Calculated properties

PET-OMat-S (machine-learned potential) run on V5Co8(10-11) surface (space group R-3m, No. 166), 7.8 Å film finished: E_surf = 2.63 J/m2
DFT (r2SCAN) run on YFeB(1 0 0) surface (space group P4/nmm, No. 129), 12.3 Å film (remark: doubtful: it includes the strain energy of another functional's geometry) finished: E_surf = 2.14 J/m2
r²SCAN+SOC run on Nb5Pd4Au(1 1 0) surface (space group P4/mmm, No. 123), 3.9 Å film (remark: doubtful: it includes the strain energy of another functional's geometry) finished: E_surf = 2.14 J/m2
DFT (r2SCAN) run on Pd8InAl2(1 0 0) surface (space group C2/m, No. 12), 19.3 Å film finished: E_surf = 1.72 J/m2
PET-OMAD-S+D3(BJ) (machine-learned potential) run on YAsSe(0 1 0) surface (space group Pnma, No. 62), 7.7 Å film finished: E_surf = 1.44 J/m2
r²SCAN+rVV10 run on laurionite-type SrHOI(1 1 0) surface, 9.2 Å film (remark: doubtful: it includes the strain energy of another functional's geometry) finished: E_surf = 0.53 J/m2
DFT-PBEsol run on PdZn5(0 1 0) surface (space group Amm2, No. 38), 7.0 Å film finished: E_surf = 1.20 J/m2
PET-MAD-S 1.6 (machine-learned potential) run on La3Au2Si4(0 1 0) surface (space group C2/m, No. 12), 8.5 Å film finished: E_surf = 1.15 J/m2